Computed values

Within r2SCAN meta-GGA, monoclinic Pd8AuGe2 in C2/m, No. 12 (+3% biaxial strain in the (001) plane) is found to have a density of states within about 0.4 eV of the Fermi energy of 0.442 states/eV per atom, an E(ε) − E(0) of 13.72 meV per atom and a mean in-plane stress σ_∥ (positive = tensile) of 4.349 GPa.
trigonal HfMn3Ga8 in P3m1, No. 156 (at 6 GPa) was studied in r2SCAN meta-GGA, where its density of states within about 0.4 eV of the Fermi energy equals 0.378 states/eV per atom, its spin polarization around the Fermi energy equals -6.61 % and its largest single-site spin moment (m_max) equals 3.827 μ_B.
cubic Mo4Au3O12 in Im-3, No. 204 was studied in r2SCAN meta-GGA, where its density of states within about 0.4 eV of the Fermi energy equals 0.289 states/eV per atom.
monoclinic PuGe2 in C2/c, No. 15 was studied in optB86b-vdW+SOC, where its density of states within about 0.4 eV of the Fermi energy equals 1.651 states/eV per atom, its largest single-site spin moment (m_max) equals 4.641 μ_B and its largest single-atom μ_orb (magnitude) equals 2.400 μ_B.